DFT results

Q: What does RPBE on r2SCAN geometries give for vacancy-assisted Mg migration in RhSi (space group Pnma) (Si-site species + V_Si pair, cell setting with b < a < c) (remark: not checked against measurements)?
A: The impurity–vacancy binding energy (positive if attractive) is 0.26 eV.

Task: estimate the optB86b-vdW on r2SCAN geometries result for vacancy-assisted Y migration in Ru$_{2}$Al$_{3}$ (space group I4/mmm) (substitutional on the Ru site, paired with V_Ru) (remark: not checked against measurements).
Answer: impurity–vacancy binding energy (positive if attractive) 0.99 eV

Task: estimate the r2SCAN meta-GGA result for Si migration by the vacancy mechanism in NbAl3 (space group I4/mmm) (on Al's site, paired with a vacancy of Al) (remark: not checked against measurements).
Answer: impurity–vacancy binding energy (positive if attractive) 0.32 eV

Task: estimate the optB86b-vdW on r2SCAN geometries result for vacancy-assisted Cr migration in MoSi$_{2}$ (space group I4/mmm) (substitutional on the Mo site, paired with V_Mo) (remark: not checked against measurements; may not be converged with the cell's size).
Answer: impurity–vacancy binding energy (positive if attractive) 0.04 eV

Q: What does PBEsol on r2SCAN geometries give for Cd migration by the vacancy mechanism in W2C (space group P-31m) (on W's site, paired with a vacancy of W) (remark: not checked against measurements)?
A: The impurity–vacancy binding energy (positive if attractive) is 0.48 eV.

Task: estimate the optB86b-vdW on r2SCAN geometries result for vacancy-assisted Pd migration in Ni$_{2}$Si (space group Pnma) (Ni-site species + V_Ni pair, cell setting with b < a < c) (remark: not checked against measurements).
Answer: impurity–vacancy binding energy (positive if attractive) 0.10 eV

Q: What does r2SCAN meta-GGA give for vacancy-assisted Au migration in NbC (space group Fm$\bar{3}$m) (substitutional on the C site, paired with V_C) (remark: not checked against measurements)?
A: The impurity–vacancy binding energy (positive if attractive) is 0.00 eV.

Task: estimate the optB86b-vdW on r2SCAN geometries result for vacancy-assisted Pt migration in AuAl$_{2}$ (space group Fm$\bar{3}$m) (Pt substituting for Al together with an Al vacancy as the initial state, whose lowest-energy solute-vacancy complex places Pt on an Au site) (remark: not checked against measurements; the host rearranges differently round the pair and the lone vacancy).
Answer: impurity–vacancy binding energy (positive if attractive) 0.77 eV

Task: estimate the PBEsol on r2SCAN geometries result for vacancy-assisted Nb migration in Mo$_{3}$Al (space group Pm$\bar{3}$n) (substitutional on the Mo site, paired with V_Mo) (remark: not checked against measurements).
Answer: impurity–vacancy binding energy (positive if attractive) 0.15 eV

Q: What does PBEsol on r2SCAN geometries give for vacancy-assisted Cd migration in RuAl (space group Pm$\bar{3}$m) (substitutional on the Al site, paired with V_Al) (remark: not checked against measurements; a structure wasn't relaxed in its final electronic state; the vacancy wasn't relaxed in its final electronic state; in the lowest pair an atom of Ru has filled the Al vacancy and left its own site empty)?
A: The impurity–vacancy binding energy (positive if attractive) is 0.56 eV.

Task: estimate the RPBE on r2SCAN geometries result for Re migration by the vacancy mechanism in Ti2AlN (space group P63/mmc) (on Al's site, paired with a vacancy of Al) (remark: not checked against measurements).
Answer: impurity–vacancy binding energy (positive if attractive) 0.02 eV

Q: What does RPBE on r2SCAN geometries give for Pd migration by the vacancy mechanism in RhAl (space group Pm-3m) (on Al's site, paired with a vacancy of Al) (remark: not checked against measurements; may not be converged with the cell's size)?
A: The impurity–vacancy binding energy (positive if attractive) is -0.19 eV.

Q: What does RPBE on r2SCAN geometries give for vacancy-assisted Bi migration in PtAl$_{2}$ (space group Fm$\bar{3}$m) (substitutional on the Al site, paired with V_Al) (remark: not checked against measurements)?
A: The impurity–vacancy binding energy (positive if attractive) is 0.47 eV.

Q: What does r2SCAN meta-GGA give for Fe migration by the vacancy mechanism in Mo2C (space group Pbcn) (on Mo's site, paired with a vacancy of Mo, axes a < c < b) (remark: not checked against measurements)?
A: The impurity–vacancy binding energy (positive if attractive) is 0.21 eV.

Task: estimate the PBEsol on r2SCAN geometries result for Ir migration by the vacancy mechanism in Mo3Si (space group Pm-3n) (on Mo's site, paired with a vacancy of Mo) (remark: not checked against measurements).
Answer: impurity–vacancy binding energy (positive if attractive) 0.84 eV

Q: What does r2SCAN meta-GGA give for vacancy-assisted Mo migration in Ni$_{2}$Al$_{3}$ (space group P$\bar{3}$m1) (substitutional on the Al site, paired with V_Al) (remark: not checked against measurements)?
A: The impurity–vacancy binding energy (positive if attractive) is 0.18 eV.

Task: estimate the RPBE on r2SCAN geometries result for vacancy-assisted Ir migration in Ti$_{2}$N (space group P4$_{2}$/mnm) (substitutional on the Ti site, paired with V_Ti) (remark: not checked against measurements).
Answer: impurity–vacancy binding energy (positive if attractive) 0.54 eV

Q: What does r2SCAN meta-GGA give for Ca migration by the vacancy mechanism in Ta (space group Im-3m) (on Ta's site, paired with a vacancy of Ta) (remark: not checked against measurements; may not be converged with the cell's size)?
A: The impurity–vacancy binding energy (positive if attractive) is 1.07 eV.

Q: What does r2SCAN meta-GGA give for vacancy-assisted Pd migration in Nb$_{4}$N$_{3}$ (space group I4/mmm) (substitutional on the Nb site, paired with V_Nb) (remark: not checked against measurements)?
A: The impurity–vacancy binding energy (positive if attractive) is 0.50 eV.

Q: What does PBEsol on r2SCAN geometries give for vacancy-assisted Os migration in VN (space group P$\bar{6}$m2) (on the V sublattice, in a pair with one V vacancy) (remark: not checked against measurements)?
A: The impurity–vacancy binding energy (positive if attractive) is 0.58 eV.

Q: What does PBEsol on r2SCAN geometries give for vacancy-assisted Bi migration in Ti$_{5}$Si$_{3}$ (space group P6$_{3}$/mcm) (substitutional on the Ti site, paired with V_Ti) (remark: not checked against measurements)?
A: The impurity–vacancy binding energy (positive if attractive) is 0.42 eV.

Q: What does optB86b-vdW on r2SCAN geometries give for vacancy-assisted Fe migration in RuSi (space group Pm$\bar{3}$m) (substitutional on the Si site, paired with V_Si) (remark: not checked against measurements)?
A: The impurity–vacancy binding energy (positive if attractive) is -0.03 eV.

Q: What does RPBE on r2SCAN geometries give for vacancy-assisted Sn migration in NbN (space group P$\bar{6}$m2) (substitutional on the N site, paired with V_N) (remark: not checked against measurements)?
A: The impurity–vacancy binding energy (positive if attractive) is 0.51 eV.

Q: What does r2SCAN meta-GGA give for Ge migration by the vacancy mechanism in NbSi2 (space group P6222) (on Si's site, paired with a vacancy of Si) (remark: not checked against measurements)?
A: The impurity–vacancy binding energy (positive if attractive) is 0.17 eV.

Q: What does RPBE on r2SCAN geometries give for Sc migration by the vacancy mechanism in IrO2 (space group P42/mnm) (on Ir's site, paired with a vacancy of Ir) (remark: not checked against measurements)?
A: The impurity–vacancy binding energy (positive if attractive) is 0.02 eV.

Q: What does RPBE on r2SCAN geometries give for vacancy-assisted In migration in Ta$_{2}$AlC (space group P6$_{3}$/mmc) (substitutional on the Al site, paired with V_Al) (remark: not checked against measurements)?
A: The impurity–vacancy binding energy (positive if attractive) is 0.12 eV.

Task: estimate the r2SCAN meta-GGA result for vacancy-assisted Cd migration in RuTi (space group Pm$\bar{3}$m) (substitutional on the Ru site, paired with V_Ru) (remark: not checked against measurements).
Answer: impurity–vacancy binding energy (positive if attractive) 0.11 eV

Task: estimate the optB86b-vdW on r2SCAN geometries result for vacancy-assisted Mg migration in Ti$_{2}$CN (space group I4$_{1}$/amd) (ordered-alloy cell, substitutional defect at Ti as a complex with a Ti monovacancy) (remark: not checked against measurements).
Answer: impurity–vacancy binding energy (positive if attractive) -0.06 eV

Q: What does optB86b-vdW on r2SCAN geometries give for vacancy-assisted Mn migration in TiSi$_{2}$ (space group Cmcm) (on the Ti site, paired with a V_Ti, axes a < c < b) (remark: not checked against measurements)?
A: The impurity–vacancy binding energy (positive if attractive) is 0.04 eV.

Q: What does optB86b-vdW on r2SCAN geometries give for vacancy-assisted Ta migration in HfB$_{2}$ (space group P6/mmm) (substitutional on the Hf site, paired with V_Hf) (remark: not checked against measurements; may not be converged with the cell's size)?
A: The impurity–vacancy binding energy (positive if attractive) is 0.35 eV.

Q: What does optB86b-vdW on r2SCAN geometries give for vacancy-assisted Hf migration in TiN (space group Fm$\bar{3}$m) (substitutional on the Ti site, paired with V_Ti) (remark: not checked against measurements)?
A: The impurity–vacancy binding energy (positive if attractive) is 0.15 eV.

Q: What does optB86b-vdW on r2SCAN geometries give for vacancy-assisted Sb migration in WC (space group P$\bar{6}$m2) (substitutional on the W site, paired with V_W) (remark: not checked against measurements)?
A: The impurity–vacancy binding energy (positive if attractive) is 0.75 eV.